Simulation summary

According to r²SCAN, LuPaO₄ (space group #123) has an ion-clamped dielectric constant of 5.08, a min ω_opt(Γ) of 111 1/cm and a top of the phonon spectrum at Γ with the LO–TO correction applied of 636 1/cm.